{"formula": "a-InGaZnO4 (low density, 5.24 g/cc)", "case": "O atom (neighbours Ga at 1.86 Å (which has 3 O), In at 2.12 Å (5 O), In at 2.19 Å (5 O); 3.13 Å from the defect) at an O vacancy (charge 0; the missing O was bonded to 1 In, 1 Ga and 2 Zn; nearest metals Ga at 1.5 Å, In at 1.9 Å, Zn at 2.4 Å, Zn at 2.5 Å and Zn at 3.6 Å)", "xc": "r²SCAN", "remark": "such values missed their lab check; a learned potential made the glass", "C_Q(¹⁷O) [MHz]": 5.51, "electric-field-gradient (EFG) asymmetry η": 0.36}
{"formula": "diamond cubic elemental silicon", "case": "N(i)-O(i) associate, charge +1, Cs symmetry, local vibrational mode: the 2nd highest of 6", "xc": "PBEsol at r2SCAN's lattice", "ω_harm (64-site cell, 1 k-point) [cm^-1]": 795}
{"formula": "monoclinic hafnium dioxide", "sg": "P2_1/c, #14", "case": "v(O)-H(i) associate, charge -2, spin 1/2, on the O site with 4 Hf at a mean 2.20 Å, about C1 symmetry, nucleus: Hf with 1 H at 2.05 Å and 6 O at 2.06 to 2.28 Å, 3.22 Å from the atom with the most spin", "xc": "PBEsol on HSE06 geometries", "local spin population from Voronoi analysis [electrons]": 0.105}
{"formula": "cadmium interstitial in hydrogenated silicon nitride glass (SiN:H), 20 at.% hydrogen", "case": "q = 0, ensemble mean over amorphous models, lowest-energy site in each", "xc": "DD-PBE0 on r2SCAN geometries", "remark": "not checked against measurements; the glass is a bond-switching model; the glass settled further in some cells", "dissolution energy with respect to a free Cd atom [eV]": 0.55}
{"formula": "Co(CH3C(O)CHC(CH2)O)* → Co* + CH3C(O)CHC(CH2)O* on CoAl(110) (mixed Al/Co termination)", "xc": "RPBE//rev-vdW-DF2", "remark": "this method puts whole depositions too far uphill; may include the slab's own magnetism; the program warned about an electronic state", "surface reaction energy ΔE, each adsorbate in its own cell [eV]": 0.47}
{"formula": "an isolated pair of neutral Nb and Ag atoms", "case": "lowest electronic state found", "xc": "scalar-relativistic r2SCAN", "energy spacing of the two most stable electronic configurations identified at an interatomic distance of 0.3 Å [eV]": 0.36, "energy spacing of the two most stable electronic configurations identified at an interatomic distance of 0.35 Å [eV]": 0.42, "energy spacing of the two most stable electronic configurations identified at an interatomic distance of 0.4 Å [eV]": 0.41, "energy spacing of the two most stable electronic configurations identified at an interatomic distance of 0.45 Å [eV]": 0.01, "energy spacing of the two most stable electronic configurations identified at an interatomic distance of 0.5 Å [eV]": 0.15, "energy spacing of the two most stable electronic configurations identified at an interatomic distance of 0.6 Å [eV]": 0.55}
{"formula": "substrate-free ZrO2 film 8 cation layers thick, cut parallel to the (011) plane of the monoclinic P21/c crystal", "case": "1 × 3 O removed and 1 × 2 N added per 38 Å² of each surface", "xc": "r2SCAN+rVV10", "remark": "not checked against measurements", "mean bond length of N bound to 4 cations (inside the film) [Å]": 2.12, "mean Bader charge of N bound to 4 cations (inside the film) [e]": -1.64}
{"formula": "Ir(CH2CHCH2)3* + O* → Ir(CH2CHCH2)2(CH2CCH2)* + OH* step on the (211) surface of Ir", "xc": "rev-vdW-DF2", "remark": "this method missed its lab check; a much lower path may exist", "ΔE‡ from the separately adsorbed reactants [eV]": 2.53}
{"formula": "SiO2 on Si(001) under 1.5% biaxial tension", "case": "O atom (bonded to 2 Si at 1.61 to 1.62 Å with an angle of 156°; 3.7 Å from the defect's centre; 2.1 Å into the amorphous SiO2 from the interface) at a Si dangling bond (backed by three Si) (charge 0; spin moment 1 μB; 0.9 Å into the Si from the interface) in a stack", "xc": "PBEsol ΔSCF on HSE06 geometries", "remark": "atoms' shifts narrowly missed their lab check; one small model of the interface; the mean of any spin-split line", "E_B(O 1s, with defect) − E_B(O 1s, same atom without defect) [eV]": 0.00}
{"formula": "monolayer MoS2, after replacing 2.9 S per nm² by 2 O each", "case": "reaction S(surface) + 2 H2O(g) → 2 O(surface) + H2S(g) + H2(g), 1.40 nm² cell", "xc": "RPBE//r2SCAN+rVV10", "remark": "not checked against measurements; a rebuilt layer, which a real surface needn't reach; this coverage is unstable against its neighbours, or a lower structure was missed", "average reaction energy from zero to this coverage [eV]": 3.01, "interval-averaged reaction energy (coverage from 0.7/nm² to the current coverage) [eV]": 3.02}
{"formula": "H_O (one H on an O site) in amorphous In-Ga-Zn oxide with In:Ga:Zn = 2:1:3", "xc": "HSE", "remark": "a learned potential made the glass; not checked against measurements; leaves out levels buried in the valence band; some of its traps are shallow in r2SCAN, and may ionise in a larger cell", "σ(occupied KS defect level) over sites, q = -1 [eV]": 0.35}
{"formula": "gaseous NbOBr", "case": "name: bromooxoniobium", "xc": "r2SCAN-D4//ωB97X-D3(BJ)", "remark": "not checked against measurements", "IP_vert [eV]": 7.91, "adiabatic ionization potential [eV]": 7.79, "vertical electron affinity (VEA) [eV]": 1.51, "adiabatic EA [eV]": 1.71, "vertical detachment energy of the anion [eV]": 1.88}
{"formula": "gas-phase negative ion formation via e⁻ + HfFCl2 → HfCl2⁻ + F", "xc": "PBE0-D3(BJ)//ωB97X-D3(BJ)", "remark": "not checked against measurements", "thermochemical threshold E_th(0 K) [eV]": 5.48}
{"formula": "gas-phase reaction TaCl4(NEtMe) → TaCl4(NHMe) + C2H4", "xc": "transition-state theory on ωB97M(2)//PBE0-D3(BJ)", "remark": "not checked against measurements", "lg(k∞/s⁻¹) at T = 200 °C": -15.1, "lg(k∞/s⁻¹) at T = 300 °C": -10.0, "lg(k∞/s⁻¹) at T = 400 °C": -6.4}
{"formula": "6-atom molybdenum nucleus on the clean MgO(100) surface", "case": "most favorable lying-down configuration", "xc": "r2SCAN+rVV10", "remark": "the program warned about an electronic state; the flat form isn't level", "shortest Mo-Mo distance in the cluster [Å]": 2.08, "shortest distance to a surface O atom [Å]": 2.14, "Q_Bader of the cluster [e]": -0.33, "Hirshfeld net spin population N↑ − N↓ of the cluster [Bohr magnetons]": 1.8, "energy to detach the cluster from the support with its shape held frozen (positive if bound) [eV]": 5.78}
{"formula": "reactant complex of the gas-phase reaction Si(CH3)2(N(CH3)2)2 + Si(OH)(OSiH3)3 → Si(CH3)2(N(CH3)2)(OSi(OSiH3)3) + HN(CH3)2", "case": "singlet; second reactant: a molecular model of a lone silanol; surface modeled: silica", "xc": "ωB97X-D3(BJ)", "entropy relative to the separated reactants at 298 K and 1 bar [J/(mol K)]": -206.1, "q_Hirshfeld (first reactant fragment) [e]": 0.17}
{"formula": "amorphous Ga-Zn oxide (Ga:Zn = 1:2)", "case": "O atom (bonded to 2 Ga and 1 Zn; 3.49 Å from the defect) at an O vacancy (charge +2; the missing O was bonded to 1 Ga and 2 Zn; nearest metals Zn at 2.1 Å, Ga at 2.5 Å, Zn at 2.5 Å, Ga at 2.6 Å and Ga at 3.7 Å)", "xc": "r²SCAN", "remark": "such values missed their lab check; a learned potential made the glass", "C_Q(¹⁷O) [MHz]": 4.63, "electric-field-gradient (EFG) asymmetry η": 0.18}
{"formula": "pair of neutral C and Ge atoms in vacuum", "case": "classical trajectories on the repulsive branch of the lowest potential curve found, C impinging on stationary Ge, laboratory impact energy", "xc": "scalar-relativistic r2SCAN", "remark": "not checked against measurements", "nuclear stopping cross section at 117 eV [eV Å²]": 60.8, "nuclear stopping cross section at 350 eV [eV Å²]": 100, "nuclear stopping cross section at 1165 eV [eV Å²]": 158, "nuclear stopping cross section at 3496 eV [eV Å²]": 199}
{"formula": "ZnTe (zinc telluride)", "sg": "F-43m, #216", "case": "Si(i) defect", "xc": "HSE", "remark": "a lower state may be missing; spin-orbit coupling matters here, and is left out; this method missed its lab check", "charge-state transition level (2+/0) referenced to the VBM [eV]": 1.20, "charge-state transition level (2+/0) under the CBM [eV]": 1.13}
{"formula": "wurtzite Al0.75Sc0.25N with B on 8.33% of the cation sites", "case": "(0001) film at +3% biaxial strain, one quasi-random Al32Sc12B4N48 cell, single domain", "xc": "r2SCAN+rVV10", "remark": "not checked against measurements", "piezoelectric modulus e33 [C m⁻²]": 3.17, "piezoelectric modulus e31 [C m⁻²]": -0.49, "piezoelectric modulus e15 [C m⁻²]": -0.06, "effective piezoelectric stress coefficient e31,f of a clamped film [C m⁻²]": -2.55}
{"formula": "normal-density amorphous SiO2 generated by bond switching", "case": "reaction Si-O + H2O → Si-OH + H-O of one molecule with one Si-O bond, once the molecule has reacted with one 1.63 Å bond between the attacked Si (bonded to 4 O) and the leaving O (bonded to 2 Si, bond angle 130°), selected for its low transition state", "xc": "r2SCAN+rVV10", "remark": "the glass is a bond-switching model", "attacked-Si Bader charge [e]": 3.26, "partial charge (Bader) on the leaving O [e]": -1.50, "Bader effective charge of the O atom originating from the molecule [e]": -1.48, "Bader charge of the transferred hydrogen [e]": 0.69}
{"formula": "plasma-free (thermal) ALD of Ru on Ru(0001) (pulse order: Ru(acac)2(CO)2, NH3, H2)", "case": "doses: 10 Pa for 2 s then 100 Pa for 10 s then 100 Pa for 10 s, with 5 s purges, acac: acetylacetonate", "xc": "a mean-field microkinetic model on RPBE//rev-vdW-DF2 (worse than guessing on published processes)", "remark": "this model missed its lab check; the model has no sink for the precursor's carbon, so any that stays limits growth; no growth of Ru; that may be false, as this functional puts deposition too far uphill", "net per-cycle Ru growth at 100 °C [atoms/nm²]": 0.00, "net per-cycle Ru growth at 200 °C [atoms/nm²]": 0.00, "net per-cycle Ru growth at 300 °C [atoms/nm²]": 0.00, "net per-cycle Ru growth at 400 °C [atoms/nm²]": 0.00}
{"formula": "Pt solute atom in the [001]-tilt Σ5 (310) symmetric grain boundary of bcc Mo", "case": "solute concentration at the boundary of 1 atom/0.78 nm²", "xc": "r²SCAN", "remark": "only its sign was checked against measurements", "ΔW_sep per solute atom (Rice-Wang), solute at the most stable site of either fracture surface, negative for embrittlement [eV]": -0.84, "change in ideal work of separation per area, solute in its most stable free-surface site on either side [J/m2]": -0.17}
{"formula": "BPSG with an atomic ratio B:P:Si = 3:2:14 (modeled as Si28B6P4O75)", "case": "reaction B-O + NH3 → B-NH2 + H-O of one molecule with one B-O bond, local environment of one typical 1.35 Å bond: 3 O around the attacked B, 1 B and 1 Si around the departing O, with a 149° bond angle at the latter", "xc": "r2SCAN+rVV10", "remark": "not checked against measurements; the glass is a bond-switching model; other bonds change too", "energy of the unreacted molecule adjacent to the bond vs. the isolated molecule and guest-free glass [eV]": -0.80}